First-principles data

Formula  Symmetry  System  Theory  Remark  Result
dicopper trioxide  Fdd2, orthorhombic  -  HSE06  -  theoretical minimum direct band gap 1.55 eV
TaPd5Te2  I4/mmm  -  r²SCAN  -  K_0 44 GPa
Fe3O3(AsO4)  R3m, rhombohedral  -  r²SCAN  -  shear elastic modulus 52 GPa; modulus of elasticity in tension 140 GPa
calcite-type chromium(III) borate  -  -  r²SCAN  -  highest magnetic moment on any atom 2.44 μB; μ_0M_s 0.00 T; energy of the lowest non-ferromagnetic order relative to the ferromagnetic state -3 meV per magnetic atom
Bi6TiF22  P-1, triclinic  -  G₀W₀@r2SCAN (with r2SCAN's spin-orbit coupling added)  -  smallest direct bandgap in single-shot GW (G₀W₀) with spin–orbit effects 6.83 eV; theoretical energy difference between the lowest direct and fundamental quasiparticle gaps (G₀W₀ including spin–orbit coupling) 0.00 eV
bismuth monotelluride  P-3m1, trigonal  (0001)-oriented surface  r2SCAN+D4  -  surface energy γ 0.13 J m-2
NdErNi  Cmcm  interstitial H  r²SCAN  4f moments left out  E_b of one added H atom 0.81 eV; ΔV on adding one H atom 7.7 Å³; change in total magnetic moment of the cell on adding one H atom 0.00 μB
IrSiP  Pmn21  -  HSE06  -  theoretical minimum direct band gap 1.09 eV; theoretical E_gap with SO coupling 0.36 eV
Tl2Ca2Te3  R-3m, rhombohedral  -  r²SCAN  -  shear elastic modulus 16 GPa; modulus of elasticity in tension 39 GPa
Na2SrGeSb2(PO4)6  R3  -  r²SCAN  -  theoretical density 3.67 g/cm^3; energy relative to competing phases 27 meV/atom; E_coh 5.06 eV per atom
Cu2HgSiSe2S2  C2  -  r2SCAN+rVV10  -  cell volume per atom 20.5 Å3/atom
SrCa2ONF  Pnma, orthorhombic  -  HSE06  -  net magnetic moment μ 0.00 μ_B/atom
calcium ferrite (CaFe2O4)  -  -  r2SCAN+U, with faces that a learned potential relaxed and DFT didn't  -  energy of formation of a 5 nm nanocrystal based on surface slabs optimised with an ML potential instead of DFT -2.069 eV per atom
Mn2FeAl4Si2  I4/mmm, tetragonal  -  r²SCAN  -  K_0 178 GPa
Pd2PtGa  P4/mbm, tetragonal  -  r²SCAN  -  net magnetic moment μ 0.00 μ_B/atom
B8 barium monoxide  -  -  r2SCAN+rVV10  -  average surface energy of the equilibrium crystal shape 0.84 J m-2; fraction of the Wulff shape covered by the predominant {hkl} family 34 %; particle flatness (Wulff model) 1; equilibrium crystal shape (ECS) elongation 1.03; Wulff crystal sphericity 0.96; formation energy at a particle size of 5 nm -2.690 eV per atom
Cu2Mn3O8  C2/m, monoclinic  -  r2SCAN+U  -  theoretical minimum direct band gap 0.77 eV
Mn11ScGe11BO36  P1, triclinic  -  HSE06  the magnetic order is undecided  net magnetic moment μ 0.08 μ_B/atom
Mo3PtN  Pm-3m, cubic  (310)-oriented surface  r²SCAN  -  surface energy γ 2.46 J m-2
Rb4PbO4  P-1, triclinic  -  r²SCAN  -  theoretical density 4.83 g/cm^3; energy relative to competing phases -78 meV/atom; E_coh 3.27 eV per atom
Co2GeSi  P21  (102) surface, no spin  r²SCAN  -  surface energy γ 1.78 J m-2
WSbAsSe2  P312, trigonal  -  optB88-vdW  -  cell volume per atom 26.3 Å3/atom
Mo3Sb  Pm-3n, cubic  -  r²SCAN  -  cell volume per atom 16.5 Å3/atom
SrLaY4O8  Pmn21, orthorhombic  -  r²SCAN  -  K_0 122 GPa
CdZnGe2O6  C2/c, monoclinic  -  r²SCAN  -  ΔH_f -1.70 eV per atom
Na2Li9CuV12O36  C2, monoclinic  -  HSE06  -  theoretical E_g 1.99 eV
Ba2RhO4  I4/mmm, tetragonal  -  r²SCAN  -  theoretical density 6.86 g/cm^3; energy relative to competing phases 10 meV/atom; E_coh 5.13 eV per atom; density of states at the Fermi level 0.40 per eV per atom
BiSc4IrSb4I30  P1, triclinic  -  r2SCAN+D3  -  theoretical density 5.05 g/cm^3; energy relative to competing phases 10 meV/atom
Li2CuPO4  Pmn21, orthorhombic  -  r²SCAN  -  hole self-trapping energy 0.77 eV; single-particle level of the hole polaron measured from the VBM 1.61 eV
La7Sc8ThO24  P-1, triclinic  (012)-oriented surface  r²SCAN  -  surface energy γ 1.19 J m-2
Co2RhPt  P2/m, monoclinic  -  r²SCAN  -  ΔH_f -0.07 eV per atom
Sc3Zr6C8  P1  -  LDA  -  K_0 182 GPa